r²SCAN-L gives a neutral missing Be atom (site 3 of 3) in rhombohedral Be<sub>3</sub>Nb (space group R-3m) (48-atom cell, Nb-rich) (remark: doubtful: it includes the strain energy of another functional's geometry) a formation energy of 2.31 eV. MACE-MPA-0 (machine-learned potential) gives a neutral missing Al atom (14-fold site) in monoclinic CaNi<sub>4</sub>Al<sub>8</sub> (space group C2/m) (26-atom cell, from the pure elements) a formation energy of 1.59 eV. BEEF-vdW gives a neutral missing Fe atom in cubic Ta<sub>3</sub>Fe (space group Pm-3n) (32-atom cell, Fe-rich) a formation energy of 3.69 eV. r2SCAN predicts that a neutral missing S atom in tetragonal LiAg<sub>2</sub>SbS<sub>4</sub> (space group I-4) (32-atom cell, from the pure elements) has a formation energy of 0.73 eV. LDA gives a neutral As vacancy (site 3 of 3) in InGa5As3Sb3 (space group Pmm2) (24-atom cell, from the pure elements) (remark: doubtful: it includes the strain energy of another functional's geometry) a formation energy of 3.03 eV. N12 predicts that a neutral missing Ni atom (next to 4 Fe and 8 Ni) in tetragonal FeCoPtNi<sub>5</sub> (space group P4/mmm) (32-atom cell, from the pure elements) (remark: doubtful: it includes the strain energy of another functional's geometry) has a formation energy of 1.79 eV. r2SCAN gives neutral Ag on the Al site in rhombohedral Sc<sub>4</sub>Ag<sub>2</sub>ZnAl (space group R-3m) (32-atom cell, from the pure elements) a formation energy of 0.37 eV. r2SCAN gives a neutral missing Mg atom in tetragonal MgAu<sub>5</sub>Cu<sub>4</sub> (space group P4/mmm) (40-atom cell, from the pure elements) a formation energy of 1.90 eV.